{"formula": "Ga2Ir2Co2MnTi", "sg": "P-4m2", "xc": "r2SCAN", "ρλ product along the least favorable axis [×10⁻¹⁶ Ω m²]": 44.6, "spin polarization P of the electric current [%]": 60}
{"formula": "ZrMgBa2S5", "sg": "Cmc2_1", "xc": "r2SCAN+rVV10", "pressure derivative of the band gap [meV/GPa]": -71.4, "calculated slope of Eg versus the natural logarithm of volume [eV]": 3.35, "calculated rate of change of the minimum vertical gap with the natural logarithm of volume [eV]": 2.96, "bulk modulus (K) [GPa]": 46.9}
{"formula": "Zn5Co6Zr", "sg": "Cmmm", "xc": "r2SCAN", "ρλ product along the least favorable axis [×10⁻¹⁶ Ω m²]": 25.9}
{"formula": "Y6PbO12", "sg": "P-1", "xc": "r2SCAN", "nearest-neighbour bond length d(Pb–O) [Å]": 2.13, "nearest-neighbour bond length d(Y–O) [Å]": 2.20}
{"formula": "In3Te", "sg": "R-3m", "xc": "r2SCAN+rVV10", "electric field gradient (EFG) Vzz at tellurium nuclei [×10²¹ V/m²]": 9.50, "η of the EFG at Te": 0.00}
{"formula": "Au3Sr3Ba", "sg": "Cmcm", "xc": "r2SCAN", "Ba 5p orbital occupancy per atom": 6.0, "barycentre of the filled part of the Ba 5p band referenced to the Fermi energy [eV]": -14.56, "Au 5d orbital occupancy per atom": 9.9, "barycentre of the filled part of the Au 5d band referenced to the Fermi energy [eV]": -4.77}
{"formula": "Pd5Mg2GeSi2", "sg": "P4/mbm", "xc": "r2SCAN", "unscreened Drude plasma frequency ħω_p [eV]": 3.91, "minimum principal-axis bare plasma energy ħω_p,min [eV]": 3.69, "lowest bulk plasmon energy [eV]": 12.62, "plasmonic quality factor −ε1/ε2 at 633 nm": 0.65, "solar absorptance αs (opaque) [%]": 35, "luminous transmittance of a 10 nm thick film [%]": 35}
{"formula": "AuPd8", "sg": "I4/mmm", "xc": "r2SCAN", "real part of the relative permittivity at 633 nm": -15, "Im(ε) at 633 nm": 19}
{"formula": "PtPd2As", "sg": "Cmcm", "xc": "r2SCAN", "interband part of Im ε(ω) at a photon energy of 0.5 eV": 43, "interband part of Im ε(ω) at a photon energy of 0.75 eV": 41, "interband part of Im ε(ω) at a photon energy of 1 eV": 40, "interband part of Im ε(ω) at a photon energy of 1.25 eV": 29, "interband part of Im ε(ω) at a photon energy of 1.5 eV": 25, "interband part of Im ε(ω) at a photon energy of 2 eV": 19}
{"formula": "KMgZnBr5", "sg": "C2/c", "xc": "r2SCAN+rVV10", "K 3p orbital occupancy per atom": 6.0, "K 3p-band center vs. VBM (occupied states) [eV]": -11.79, "Zn 3d orbital occupancy per atom": 10, "Zn 3d-band center vs. VBM (occupied states) [eV]": -5.40, "Br 4p orbital occupancy per atom": 5.7, "Br 4p-band center vs. VBM (occupied states) [eV]": -1.32}
{"formula": "C24H24Cl2CuN8O10", "sg": "P-1", "xc": "r2SCAN+rVV10", "calculated band gap [eV]": 1.90}
{"formula": "CuPtPd14", "sg": "Amm2", "xc": "r2SCAN", "average atomic basin volume of palladium from Bader analysis [Å^3]": 14.9, "average atomic basin volume of platinum from Bader analysis [Å^3]": 17.1, "average atomic basin volume of copper from Bader analysis [Å^3]": 11.2}
{"formula": "Ga3RhY", "sg": "Pm-3m", "xc": "r2SCAN", "interband part of Im ε(ω) at a photon energy of 0.5 eV": 63, "interband part of Im ε(ω) at a photon energy of 0.75 eV": 33, "interband part of Im ε(ω) at a photon energy of 1 eV": 27, "interband part of Im ε(ω) at a photon energy of 1.25 eV": 24, "interband part of Im ε(ω) at a photon energy of 1.5 eV": 24, "interband part of Im ε(ω) at a photon energy of 2 eV": 20}
{"formula": "double perovskite ReSr2LiO6", "sg": "I4/m", "xc": "r2SCAN", "valence-band hole effective mass within the ab plane [m_e]": 3.9, "c-axis hole effective mass [m_e]": 2.0}
{"formula": "Mn2NaCs3I9", "sg": "P-3m1", "xc": "r2SCAN+U+rVV10", "Cs 5p orbital occupancy per atom": 6.0, "barycentre of the filled part of the Cs 5p band referenced to the Fermi energy [eV]": -7.50, "Mn 3d orbital occupancy per atom": 5.3, "barycentre of the filled part of the Mn 3d band referenced to the Fermi energy [eV]": -4.18, "I 5p orbital occupancy per atom": 5.6, "barycentre of the filled part of the I 5p band referenced to the Fermi energy [eV]": -1.47}
{"formula": "PdSe6Br2", "sg": "P-1", "xc": "r2SCAN+rVV10", "bulk modulus B [GPa]": 21}
{"formula": "PbK4Si2Se6", "sg": "C2", "xc": "r2SCAN+rVV10", "K 3p orbital occupancy per atom": 6.0, "K 3p-band center vs. VBM (occupied states) [eV]": -13.42, "Pb 6s orbital occupancy per atom": 2.0, "Pb 6s-band center vs. VBM (occupied states) [eV]": -7.02, "Pb 6p orbital occupancy per atom": 1.6, "Si 3p orbital occupancy per atom": 2.4}
{"formula": "AlCuHf", "sg": "Imma", "xc": "r2SCAN", "elastic constant C11 [GPa]": 261, "elastic constant C12 [GPa]": 67.7, "elastic constant C13 [GPa]": 88.7, "elastic constant C22 [GPa]": 254, "elastic constant C23 [GPa]": 76.9, "elastic constant C33 [GPa]": 247}
{"formula": "SrCa2P", "sg": "R-3m", "xc": "r2SCAN+rVV10", "intraband plasma frequency [eV]": 1.80, "√⟨v_F²⟩ [×10⁵ m/s]": 3.90, "resistivity–mean free path product (ρλ) [×10⁻¹⁶ Ω m²]": 62.2, "plasma frequency along the direction where it is lowest [eV]": 1.62, "maximum plasma energy ħω_p [eV]": 1.88, "ρλ along the most favorable axis [×10⁻¹⁶ Ω m²]": 56.3}
{"formula": "Ti4CuC2", "sg": "Cmcm", "xc": "r2SCAN", "elastic constant C11 [GPa]": 344, "elastic constant C12 [GPa]": 137, "elastic constant C13 [GPa]": 95.7, "elastic constant C22 [GPa]": 301, "elastic constant C23 [GPa]": 114, "elastic constant C33 [GPa]": 320}
{"formula": "KV10S16", "sg": "P2/c", "xc": "r2SCAN", "average atomic basin volume of potassium from Bader analysis [Å^3]": 20.8, "average atomic basin volume of vanadium from Bader analysis [Å^3]": 9.5, "average atomic basin volume of sulfur from Bader analysis [Å^3]": 23.9}
{"formula": "HoLi2CsI6", "sg": "R-3", "xc": "r2SCAN+rVV10 shifted to the HSE06 gap", "refractive index n (λ → ∞)": 1.85, "electronic part of the relative permittivity (εel)": 3.42, "optical constant n at 589 nm": 1.90, "long-wavelength birefringence": 0.015, "double refraction for 589 nm light": 0.020, "Abbe number": 22}
{"formula": "GaCu2Sc3", "sg": "P-3m1", "xc": "r2SCAN", "remark": "metallic, and in good metals electrons carry most of the heat", "ratio of bulk modulus to shear modulus": 2.11, "longitudinal sound velocity [km s⁻¹]": 5.39, "transverse sound velocity [km s⁻¹]": 2.91, "average acoustic velocity [km s⁻¹]": 3.24, "T_Debye [K]": 371, "minimum lattice thermal conductivity [W/(m K)]": 0.92}
{"formula": "In5AgTe8", "sg": "C2", "xc": "r2SCAN+rVV10", "pressure derivative of the band gap [meV/GPa]": 11.3, "calculated slope of Eg versus the natural logarithm of volume [eV]": -0.32, "calculated rate of change of the minimum vertical gap with the natural logarithm of volume [eV]": -0.32, "bulk modulus (K) [GPa]": 28.6}